Calculated properties

amorphous In-Ga-O with In:Ga = 3:1, O atom (bonded to 3 In and 1 Ga; 2.72 Å from the defect) at interstitial H (charge -1; as H on metal; nearest metals In at 1.7 Å, Ga at 2.3 Å, In at 3.0 Å, Ga at 3.2 Å and Ga at 3.2 Å) by HSE06 on r2SCAN geometries (remark: such values missed their lab check; a learned potential made the glass; the structure isn't a minimum in HSE06; usually not the lowest form at this charge; includes a lasting rearrangement of the glass) → ¹⁷O quadrupolar coupling constant C_Q -2.37 MHz
In-doped tetragonal (P42/nmc) ZrO2 with In on 6.25% of cation sites and compensating vacancies on 1.56% of O sites, epitaxial constraint: polar phase (111), biaxial strain 0%, orientation of lowest energy for this phase, 1 SQS, Zr30In2O63 by r2SCAN+rVV10 (remark: this method missed its lab check) → one third of the trace of the static dielectric tensor at fixed strain 47.1, static permittivity normal to the film at fixed strain, with its fourfold axis at about 55° to the film's normal 47.3, lowest principal low-frequency permittivity at constant strain, electronic plus ionic 19.1, middle eigenvalue of the static dielectric tensor at fixed strain 58.9, largest principal static dielectric constant at fixed strain 63.4
Si(NH2)F2-N(SiH3)2 (silicon nitride cluster model) + H2O at the first intermediate of H3PO4-assisted Si-N cleavage in aqueous solution, 3 further explicit waters, etchant at 1 mol/L, associative path; at this point: adduct by B3LYP-D4/C-PCM → Si–N distance to the leaving group 1.738 Å, silicon–oxygen distance in the new bond 1.708 Å, ∠(new bond, bond to LG) 118 degrees
clean Ru(0001), reaction CoCp(CO)2 → Co(C5H5)(CO)* + CO* (CoCp(CO)2 = dicarbonyl(cyclopentadienyl)cobalt) at a full inhibitor layer of butanethiol (bound by BuSH → C4H9S* + ½ H2; 5.7 per nm²), 1.57 nm² surface unit cell by r2SCAN+rVV10 (remark: a spectator ligand has slipped on or left its metal; the inhibitors move aside, over an unknown barrier) → Bader charge of the reacting Co atom at the transition state 0.60 e, Bader charge of the reacting C atom at the transition state 0.40 e